Computed values

Formula & Symmetry & System & Functional & Remark & Result \\
\hline
Ti2IrSi2 & P4/mbm & - & TPSS & - & density of states within about 0.2 eV of the Fermi level 0.512 states/eV per atom \\
rhombohedral HfNbC$_{2}$ & R$\bar{3}$m & +1% (11$\bar{2}$0) biaxial strain & DFT-PBEsol & doubtful: the average over energy may be far from the value at the Fermi level itself, and can even change the other way & density of states within about 0.2 eV of the Fermi level 0.321 states/eV per atom \\
YAlSi & I41md & - & vdW-DF-cx & - & density of states within about 0.2 eV of the Fermi level 0.127 states/eV per atom \\
tetragonal BaNi$_{2}$Ga$_{2}$ & I4/mmm & - & DFT (LDA) & - & density of states within about 0.2 eV of the Fermi level 0.639 states/eV per atom \\
cubic HfNbV$_{4}$ & F$\bar{4}$3m & - & DFT (LDA) & - & density of states within about 0.2 eV of the Fermi level 1.644 states/eV per atom \\
Ba2AgCuS4 & P4/mmm & - & DFT-HSE06 & - & density of states within about 0.2 eV of the Fermi level 0.258 states/eV per atom \\
rhombohedral Pt$_{5}$Ag$_{3}$ & R$\bar{3}$m & in the unit cell of Pt$_{5}$Pd$_{3}$ & DFT-r2SCAN & - & density of states within about 0.2 eV of the Fermi level 0.634 states/eV per atom \\
TaCo2Ga & Fm-3m & -2.4% biaxial strain in the (001) plane & v2-sregTM & - & density of states within about 0.2 eV of the Fermi level 0.215 states/eV per atom; mean Fermi velocity 4.382 10⁵ m/s; spin polarisation near the Fermi level 99.83 %; largest spin moment on one atom 1.053 μB \\
trigonal Ga$_{2}$AlPSb$_{2}$ & P3m1 & +0.75% [1$\bar{1}$00] uniaxial strain & DFT-r2SCAN & - & density of states within about 0.2 eV of the Fermi level 0.027 states/eV per atom; energy relative to the unstrained cell 0.425 meV/atom; uniaxial stress, positive in tension 0.690 GPa \\
orthorhombic La$_{2}$NiSi$_{3}$ & Pmm2 & - & DFT-HSE06 & - & density of states within about 0.2 eV of the Fermi level 0.294 states/eV per atom \\
hexagonal Hf$_{2}$N$_{2}$Te & P6$_{3}$/mmc & - & DFT-HSE06 & - & density of states within about 0.2 eV of the Fermi level 0.040 states/eV per atom \\
hexagonal NbSi$_{2}$ & - & - & DFT-HSE06 & - & density of states within about 0.2 eV of the Fermi level 0.295 states/eV per atom \\
cubic AuSbSn & F$\bar{4}$3m & - & DFT (LDA) & doubtful & density of states within about 0.2 eV of the Fermi level 0.337 states/eV per atom \\
hexagonal SrMgAl$_{4}$ & P6/mmm & +1% [11$\bar{2}$0] uniaxial strain & rVV10 & - & density of states within about 0.2 eV of the Fermi level 0.518 states/eV per atom \\
cubic Ca$_{4}$Ru & Pm$\bar{3}$m & - & SCAN & - & density of states within about 0.2 eV of the Fermi level 0.784 states/eV per atom \\
rhombohedral PtTe & R3m & - & DFT (LDA) & - & density of states within about 0.2 eV of the Fermi level 0.484 states/eV per atom \\
tetragonal TaW$_{3}$ & P4/mmm & - & HISS & - & density of states within about 0.2 eV of the Fermi level 0.271 states/eV per atom; mean Fermi velocity 8.791 10⁵ m/s \\
trigonal TaV$_{3}$Ga$_{2}$C$_{2}$ & P3m1 & - & DFT-HSE06 & - & density of states within about 0.2 eV of the Fermi level 0.413 states/eV per atom \\
tetragonal RaAu$_{2}$I$_{6}$ & I4/mmm & - & SCAN+rVV10 & doubtful: the cell's symmetry or starting geometry may have kept it from a lower structure & density of states within about 0.2 eV of the Fermi level 0.385 states/eV per atom \\
tetragonal Hf$_{8}$Pd & I4/mmm & - & r2SCAN+SOC & - & density of states within about 0.2 eV of the Fermi level 1.150 states/eV per atom \\
Mg3Y2Hf & P4/mmm & - & mBEEF & - & density of states within about 0.2 eV of the Fermi level 0.856 states/eV per atom \\
V4SnN2O & P-6m2 & - & DFT-r2SCAN & - & density of states within about 0.2 eV of the Fermi level 0.796 states/eV per atom \\
orthorhombic Hf$_{5}$Cr & Cmmm & - & vdW-DF3-opt1 & - & density of states within about 0.2 eV of the Fermi level 1.177 states/eV per atom \\
cubic AgCu$_{4}$In & F$\bar{4}$3m & - & DFT-r2SCAN & - & density of states within about 0.2 eV of the Fermi level 0.360 states/eV per atom; Drude plasma energy (mean over directions) 7.097 eV; resistivity times mean free path, ρλ (mean over directions) 9.195 10⁻¹⁶ Ω m² \\
tetragonal LaPtPb$_{3}$ & I4mm & - & r2SCAN+SOC & - & density of states within about 0.2 eV of the Fermi level 0.354 states/eV per atom \\
cubic MgLa$_{3}$N & Pm$\bar{3}$m & in the unit cell of MgY$_{3}$N & DFT-HSE06 & - & density of states within about 0.2 eV of the Fermi level 0.666 states/eV per atom \\
Al2B & P-3m1 & - & r2SCAN+SOC & - & density of states within about 0.2 eV of the Fermi level 0.242 states/eV per atom \\
cubic MnNi$_{7}$ & Fm$\bar{3}$m & - & WC & - & density of states within about 0.2 eV of the Fermi level 1.249 states/eV per atom; spin polarisation near the Fermi level -56.64 %; largest spin moment on one atom 3.144 μB \\
orthorhombic TaW$_{2}$Cr & Imm2 & - & DFT-PBEsol & - & density of states within about 0.2 eV of the Fermi level 0.429 states/eV per atom; mean Fermi velocity 6.666 10⁵ m/s; shear modulus (Hill average) 120.8 GPa; Young's modulus (Hill average) 316.2 GPa; Poisson's ratio (Hill average) 0.309; longitudinal speed of sound in a polycrystal 5.142 km/s \\
tetragonal BaIn$_{2}$AgZn & I4mm & in the unit cell of BaMg$_{2}$AgZn & AM05 & - & density of states within about 0.2 eV of the Fermi level 0.527 states/eV per atom \\
rhombohedral Pd$_{3}$Se$_{2}$ & R32 & pressure: 7.5 GPa & rSCAN & - & density of states within about 0.2 eV of the Fermi level 0.339 states/eV per atom \\
monoclinic In$_{2}$GaAs$_{2}$Bi & Cm & - & DFT-HSE06 & - & density of states within about 0.2 eV of the Fermi level 0.015 states/eV per atom \\